Calculated properties

At the PBEsol (partly with r2SCAN force constants) + T-matrix and Boltzmann transport level, an arsenic-for-silicon substitution in beta-trisilicon tetranitride (q = +1, defect density 1×10²⁰ cm⁻³, without phonon-carrier scattering, orientational average) (remark: the same calculation in r2SCAN missed its lab check on dopants that give free carriers; the defect's scattering is probably a little low; this method makes the pure crystal's conductivity far too high) shows a lattice thermal conductivity (LTC) at T = 200 K of 138 W m-1 K-1, a lattice thermal conductivity (LTC) at T = 400 K of 72.4 W m-1 K-1 and a lattice thermal conductivity (LTC) at T = 600 K of 49.4 W m-1 K-1.